Simulation summary

## In0.5625Al0.0625Ga0.375As/In0.3125Al0.6875As0.4375P0.5625 on InP(001)
HSE06 + spin-orbit coupling results
electron barrier from In0.5625Al0.0625Ga0.375As into In0.3125Al0.6875As0.4375P0.5625: 0.620 eV
hole barrier from In0.5625Al0.0625Ga0.375As into In0.3125Al0.6875As0.4375P0.5625: 0.376 eV
calculated band gap E_g of In0.5625Al0.0625Ga0.375As: 0.691 eV
calculated band gap E_g of In0.3125Al0.6875As0.4375P0.5625: 1.69 eV

## junction between Al0.0625Ga0.9375As0.4375Sb0.5625 and In0.4375Al0.1875Ga0.375As grown on InP(001)
HSE06 + spin-orbit coupling results
electron barrier from Al0.0625Ga0.9375As0.4375Sb0.5625 into In0.4375Al0.1875Ga0.375As: -0.361 eV
hole barrier from Al0.0625Ga0.9375As0.4375Sb0.5625 into In0.4375Al0.1875Ga0.375As: 0.502 eV
calculated band gap E_g of Al0.0625Ga0.9375As0.4375Sb0.5625: 0.777 eV
calculated band gap E_g of In0.4375Al0.1875Ga0.375As: 0.918 eV

## junction between InxGa1−xAs (x = 0.5625) and In0.4375Al0.1875Ga0.375As grown on InP(001)
HSE06 + spin-orbit coupling results
electron barrier from In0.5625Ga0.4375As into In0.4375Al0.1875Ga0.375As: 0.224 eV
hole barrier from In0.5625Ga0.4375As into In0.4375Al0.1875Ga0.375As: 0.0930 eV
calculated band gap E_g of In0.5625Ga0.4375As: 0.601 eV
calculated band gap E_g of In0.4375Al0.1875Ga0.375As: 0.918 eV

## junction between GaAs1−xPx (x = 0.5) and Zn0.75Mg0.25S0.25Se0.75 grown on GaAs0.5P0.5(110)
HSE06 + spin-orbit coupling results
remark: this method failed a lab check: barrier for electrons
electron barrier from GaAs0.5P0.5 into Zn0.75Mg0.25S0.25Se0.75: -0.267 eV

## junction between InxGa1−xAs (x = 0.4375) and AlxGa1−xAs (x = 0.5) grown on GaAs(001)
HSE06 + spin-orbit coupling results
electron barrier from In0.4375Ga0.5625As into Al0.5Ga0.5As: 0.727 eV
hole barrier from In0.4375Ga0.5625As into Al0.5Ga0.5As: 0.445 eV
calculated band gap E_g of In0.4375Ga0.5625As: 0.784 eV
calculated band gap E_g of Al0.5Ga0.5As: 1.96 eV

## junction between Si1−xGex (x = 0.09375) and Si1−xGex (x = 0.28125) grown on Si0.75Ge0.25(001)
HSE06 + spin-orbit coupling results
electron barrier from Si0.90625Ge0.09375 into Si0.71875Ge0.28125: 0.157 eV
hole barrier from Si0.90625Ge0.09375 into Si0.71875Ge0.28125: -0.127 eV
calculated band gap E_g of Si0.90625Ge0.09375: 0.986 eV
calculated band gap E_g of Si0.71875Ge0.28125: 1.02 eV

## junction between Ge and Si1−xGex (x = 0.46875) grown on Si0.75Ge0.25(001)
HSE06 + spin-orbit coupling results
electron barrier from Ge into Si0.53125Ge0.46875: -0.227 eV
hole barrier from Ge into Si0.53125Ge0.46875: 0.564 eV
calculated band gap E_g of Ge: 0.583 eV
calculated band gap E_g of Si0.53125Ge0.46875: 0.920 eV

## junction between In0.5Ga0.5As0.9375Sb0.0625 and Al0.5625Ga0.4375As0.4375Sb0.5625 grown on InP(001)
HSE06 + spin-orbit coupling results
electron barrier from In0.5Ga0.5As0.9375Sb0.0625 into Al0.5625Ga0.4375As0.4375Sb0.5625: 1.02 eV
hole barrier from In0.5Ga0.5As0.9375Sb0.0625 into Al0.5625Ga0.4375As0.4375Sb0.5625: -0.138 eV
calculated band gap E_g of In0.5Ga0.5As0.9375Sb0.0625: 0.562 eV
calculated band gap E_g of Al0.5625Ga0.4375As0.4375Sb0.5625: 1.45 eV